Calculated properties

NiSi (space group Pnma), C trapped at a vacancy of Ni, C next to 4 Si and 1 Ni, including the vacancy's formation, C taken from CH4 with release of H2, removed Ni referred to the pure element
functional: r²SCAN
remark: not checked against measurements
solution energy (without zero-point energy): 4.69 eV
solution energy (with zero-point energy): 4.14 eV

amorphous ternary oxide containing indium and gallium in a mole ratio of 1 to 1, O atom (bonded to 3 In at 2.01 to 2.22 Å), defect-free, quenched sample 7
functional: r2SCAN with semicore states
remark: such values missed their lab check; a learned potential made the glass
quadrupole coupling C_Q of ¹⁷O: 4.17 MHz

TiSi$_2$ (space group Cmcm), P trapped at a vacancy of Si, the lowest of the inequivalent Si sites, P next to 2 Si and 6 Ti
functional: RPBE on rescaled r2SCAN geometries
remark: not checked against measurements; the lowest interstitial has a host atom off its site, which may take a high barrier to reach; in the undisturbed crystal it would dissolve less, bind to vacancies more strongly and perhaps move faster
binding energy of interstitial P to the vacancy (positive if they attract, without zero-point energy): 4.90 eV
binding energy of interstitial P to the vacancy (positive if they attract, with zero-point energy from r2SCAN): 4.90 eV

Ni (space group Fm$\bar{3}$m), free-standing 1.2 nm thick (111) film, 6 atomic layers
functional: r2SCAN on rescaled PBEsol geometries
remark: not checked against measurements
excess energy over the bulk crystal (0 K): 0.231 eV/atom
excess energy per nominal surface area (0 K): 2.11 J/m²

B absorbed interstitially just under the (111) surface of Mo, 1.9 B atoms/nm², most stable site up to 2.15 Å deep
functional: BEEF-vdW on rescaled rev-vdW-DF2 geometries
remark: the same calculation in rev-vdW-DF2 missed its lab check on pure metals; a host atom moved far off its site
absorption energy (B taken from gaseous BH3 minus 3/2 H2, negative if exothermic): -0.08 eV
energy relative to B on the surface: 0.85 eV

surface-hydroxylated m-HfO$_2$($\bar{1}$11) (2.3 OH_t and 2.3 OH_br per nm²), Cl atom (in Cl4Ta; bonded to Ta, and to Hf of the surface; Cl-Ta 2.44 Å, Cl-surface Hf 2.81 Å) of the adsorbed product of the step O-H* + TaCl5 → O-TaCl4* + HCl, coverage 0.76 per nm²
functional: HSE06 ΔSCF on r2SCAN+rVV10 geometries
remark: not checked against measurements; the product may have lower forms
core-level Cl 2p3/2 binding-energy shift (relative to Cl bonded to Ta in gaseous TaCl5, a mean over 5 such atoms): -2.23 eV

MoP (space group P$\bar{6}$m2), vacancy-mediated Cr diffusion, on Mo's site, paired with a vacancy of Mo
functional: RPBE on r2SCAN geometries
magnetic moment of Cr (at the transition state): 0 μB

bare W(110) surface, surface W atom (bonded to 10 W, and to 2 Si of the adsorbate; 0.1 Å above the adsorbate-free surface's top heavy atom) beside intact adsorbed Si2H6, coverage 0.88 per nm²
functional: r2SCAN on r2SCAN+rVV10 geometries
remark: partly dissociated, with a bond stretched by over 18%; at best metastable, as a reacted form is lower
Bader charge of W (ground state): 0.11 e
Bader charge of W (with the core hole, counting its charge): -0.57 e

α-cristobalite SiO$_2$(101) surface with 4.9 single silanol groups per nm², band of the C-O stretch of CO bonded to Ru (the higher in wavenumber of 2 such; one mode per cell) at the reacting site after the step Ru(chd)(CO)3 → Ru(chd)(CO)2* + CO (chd = 1,3-cyclohexadiene), 1.6 nm² cell
functional: rev-vdW-DF2
remark: not checked against measurements; the product may have lower forms
infrared intensity (per cell, field normal to the surface): 81 km/mol

reactant complex (RC) of Hf(N(CH$_3$)$_2$)4 + CH$_3$OH → Hf(N(CH$_3$)$_2$)3(CH$_3$O) + HN(CH$_3$)$_2$, a gas-phase protolysis, singlet
functional: ωB97X-D3(BJ)
entropy at 298 K and 1 bar relative to the separated reactants: -164.3 J/(mol K)
total Hirshfeld charge on the first reactant's atoms: -0.20 e

alpha-Al2O3 (space group R-3c), Hf on Al's site next to a vacancy of O, charge -1, spin 1, about C1 symmetry, nucleus: O with 4 Al at 1.85 to 2.08 Å, 3.24 Å from the atom with the most spin
functional: r2SCAN on HSE06 geometries
remark: the ground state is unsure; in a test radical the isotropic part was over 25% off the all-electron value
isotropic ¹⁷O hyperfine coupling a: -20.9 MHz
axial ¹⁷O hyperfine coupling b (A∥ = a + 2b): -3.09 MHz

short-circuited RuAl(110)/Hf$_{0.5}$Zr$_{0.5}$O$_2$(001)/RuAl(110) capacitor with a ferroelectric Pca2_1 film, 8 cation planes thick, ordered alloy, CsCl-type RuAl strained to fit the film, abrupt single-domain model, polarization counted from cubic fluorite, with 1 O added for each outermost cation at its top interface, polarized toward the top interface, at the interface that the polarization points toward
functional: r2SCAN+rVV10
remark: not checked against measurements; the film reconstructed here
areal density of contacts from the film's Zr to the electrode's Ru: 6.3 per nm²
shortest length of contacts from the film's Zr to the electrode's Ru: 2.95 Å
mean length of contacts from the film's Zr to the electrode's Ru: 3.31 Å
areal density of contacts from the film's Hf to the electrode's Al: 5.0 per nm²
shortest length of contacts from the film's Hf to the electrode's Al: 2.95 Å
mean length of contacts from the film's Hf to the electrode's Al: 3.06 Å

a shorted capacitor of monoclinic (P21/c) Hf0.5Zr0.5O2 (001) between O-ended IrO2(100) electrodes, 8 cation planes thick, ordered alloy, clamped to the polar phase's lattice, twofold axis a along the polar phase's long axis, rutile IrO2 strained to fit the film, abrupt single-domain model, at the narrower of its two interfaces
functional: r2SCAN+rVV10
remark: not checked against measurements; the film reconstructed here
areal density of contacts from the film's O to the electrode's Ir: 7.6 per nm²
shortest length of contacts from the film's O to the electrode's Ir: 1.94 Å
mean length of contacts from the film's O to the electrode's Ir: 2.04 Å
areal density of contacts from the film's Hf to the electrode's O: 5.0 per nm²
shortest length of contacts from the film's Hf to the electrode's O: 2.07 Å
mean length of contacts from the film's Hf to the electrode's O: 2.16 Å

amorphous InGaZnO4, In atom (bonded to 6 O; to 5 O without the defect; 2.85 Å from the defect) at interstitial H (charge -1; as a hydroxyl; nearest metals Ga at 2.6 Å, Ga at 2.7 Å, In at 2.9 Å, Ga at 3.0 Å and Ga at 3.4 Å)
functional: LAK on r2SCAN geometries
remark: such values missed their lab check, which had only other elements; a learned potential made the glass; metals trap two of the electrons, and in HSE06 such forms are almost never as stable as charge +1; includes a lasting rearrangement of the glass
quadrupole coupling C_Q of ¹¹⁵In: 309 MHz

a-ZrO$_2$ on a-SiO$_2$, Zr atom (bonded to 7 O at 2.00 to 2.57 Å; 4.2 Å from the defect's centre; 2.9 Å into the amorphous ZrO2 from the interface) at interstitial H (charge -1; 3.1 Å into the amorphous ZrO2 from the interface) in a stack
functional: r2SCAN ΔSCF on HSE06 geometries
remark: atoms' shifts narrowly missed their lab check; one small model of the interface
core-level Zr 3d binding-energy shift (relative to the mean line inside the amorphous ZrO2 without the defect): -0.32 eV

bare monoclinic ZrO2(-111), reaction AlMe2(OiPr) → AlMe(OiPr)* + Me* (dissociative adsorption), 1.33 nm² cell
functional: transition-state theory on RPBE//r2SCAN+rVV10
remark: r2SCAN+rVV10 missed its lab check on barriers
log10 of the rate constant of crossing the barrier in s⁻¹ (from the adsorbed state, 100 °C): 1.5
log10 of the rate constant of crossing the barrier in s⁻¹ (from the adsorbed state, 200 °C): 3.8
log10 of the rate constant of crossing the barrier in s⁻¹ (from the adsorbed state, 300 °C): 5.4
log10 of the rate constant of crossing the barrier in s⁻¹ (from the adsorbed state, 400 °C): 6.5